Simulation summary

1. Ni9Cr2W in P4/mmm: r²SCAN unscreened free-carrier plasma energy ħω_p 2.83 eV, unscreened plasma energy (minimum over polarisation directions) 2.00 eV, lowest-energy plasmon 12.95 eV, solar absorptance at zero transmittance 35 %, fraction of daylight transmitted by a 10-nm-thick film 11 %, width of the hyperbolic region 0.00 eV
2. AlAuLa2 in P4/mmm: r²SCAN unscreened free-carrier plasma energy ħω_p 4.12 eV, lowest-energy plasmon 11.66 eV, localized surface plasmon resonance quality factor −ε1/ε2 at 633 nm 0.29, solar absorptance at zero transmittance 38 %, fraction of daylight transmitted by a 10-nm-thick film 24 %, width of the hyperbolic region 0.00 eV
3. cubic NiSrO3: r²SCAN+U unscreened free-carrier plasma energy ħω_p 3.63 eV, lowest-energy plasmon 3.99 eV, optical transparency window width ΔE above the plasmon 0.00 eV, localized surface plasmon resonance quality factor −ε1/ε2 at 633 nm 0.54, solar absorptance at zero transmittance 48 %, fraction of daylight transmitted by a 10-nm-thick film 64 %
4. Pd2RuNb in P4/mmm: r²SCAN unscreened free-carrier plasma energy ħω_p 4.69 eV, unscreened plasma energy (minimum over polarisation directions) 4.08 eV, lowest-energy plasmon 9.12 eV, localized surface plasmon resonance quality factor −ε1/ε2 at 633 nm 0.08, solar absorptance at zero transmittance 34 %, fraction of daylight transmitted by a 10-nm-thick film 10 %
5. Ta4Nb3 in R-3m: r²SCAN unscreened free-carrier plasma energy ħω_p 7.89 eV, localized surface plasmon resonance quality factor −ε1/ε2 at 633 nm 0.25, solar absorptance at zero transmittance 32 %, fraction of daylight transmitted by a 10-nm-thick film 34 %, average interband ε₂ between 800 and 2500 nm 9.5
6. InNbTa in I4mm: r²SCAN unscreened free-carrier plasma energy ħω_p 4.22 eV, unscreened plasma energy (minimum over polarisation directions) 2.41 eV, lowest-energy plasmon 17.95 eV, solar absorptance at zero transmittance 47 %, fraction of daylight transmitted by a 10-nm-thick film 24 %, width of the hyperbolic region 0.00 eV
7. Al2La3Si2 in C2/m: r²SCAN unscreened free-carrier plasma energy ħω_p 2.57 eV, unscreened plasma energy (minimum over polarisation directions) 2.30 eV, lowest-energy plasmon 13.02 eV, solar absorptance at zero transmittance 47 %, fraction of daylight transmitted by a 10-nm-thick film 24 %, width of the hyperbolic region 0.00 eV
8. BaMg5In2 in Immm: r²SCAN unscreened free-carrier plasma energy ħω_p 4.22 eV, unscreened plasma energy (minimum over polarisation directions) 4.04 eV, lowest-energy plasmon 10.30 eV, localized surface plasmon resonance quality factor −ε1/ε2 at 633 nm 0.31, solar absorptance at zero transmittance 37 %, fraction of daylight transmitted by a 10-nm-thick film 18 %
9. FeRh6Cu in P4/mmm: r²SCAN unscreened free-carrier plasma energy ħω_p 6.19 eV, unscreened plasma energy (minimum over polarisation directions) 5.97 eV, lowest-energy plasmon 8.72 eV, localized surface plasmon resonance quality factor −ε1/ε2 at 633 nm 0.82, solar absorptance at zero transmittance 22 %, fraction of daylight transmitted by a 10-nm-thick film 13 %
10. AlFe6V in P4/mmm: r²SCAN unscreened free-carrier plasma energy ħω_p 4.37 eV, unscreened plasma energy (minimum over polarisation directions) 3.49 eV, lowest-energy plasmon 16.51 eV, solar absorptance at zero transmittance 39 %, fraction of daylight transmitted by a 10-nm-thick film 19 %, width of the hyperbolic region 0.00 eV
11. FeMnVTi in F-43m: r²SCAN unscreened free-carrier plasma energy ħω_p 5.24 eV, lowest-energy plasmon 15.60 eV, solar absorptance at zero transmittance 41 %, fraction of daylight transmitted by a 10-nm-thick film 25 %, average interband ε₂ between 800 and 2500 nm 35
12. Sr2Zn6Ge3 in P-62m: r²SCAN unscreened free-carrier plasma energy ħω_p 2.92 eV, unscreened plasma energy (minimum over polarisation directions) 1.97 eV, lowest-energy plasmon 13.05 eV, interband threshold energy Eib 0.43 eV, solar absorptance at zero transmittance 50 %, fraction of daylight transmitted by a 10-nm-thick film 18 %
13. Sc8C3OS3 in R-3m: r²SCAN unscreened free-carrier plasma energy ħω_p 2.72 eV, unscreened plasma energy (minimum over polarisation directions) 2.32 eV, lowest-energy plasmon 18.26 eV, solar absorptance at zero transmittance 63 %, fraction of daylight transmitted by a 10-nm-thick film 45 %, width of the hyperbolic region 0.00 eV
14. AlGa2Fe5 in I4/mmm: r²SCAN unscreened free-carrier plasma energy ħω_p 5.73 eV, unscreened plasma energy (minimum over polarisation directions) 5.03 eV, lowest-energy plasmon 18.11 eV, solar absorptance at zero transmittance 40 %, fraction of daylight transmitted by a 10-nm-thick film 27 %, width of the hyperbolic region 0.00 eV
15. LaNi3PtB in P6/mmm: r²SCAN unscreened free-carrier plasma energy ħω_p 3.43 eV, unscreened plasma energy (minimum over polarisation directions) 2.28 eV, lowest-energy plasmon 9.26 eV, solar absorptance at zero transmittance 42 %, fraction of daylight transmitted by a 10-nm-thick film 19 %, width of the hyperbolic region 0.00 eV
16. Eu5In2Sb6 in Pbam: r²SCAN+rVV10 unscreened free-carrier plasma energy ħω_p 0.84 eV, unscreened plasma energy (minimum over polarisation directions) 0.49 eV, lowest-energy plasmon 12.86 eV, solar absorptance at zero transmittance 62 %, fraction of daylight transmitted by a 10-nm-thick film 35 %, width of the hyperbolic region 0.00 eV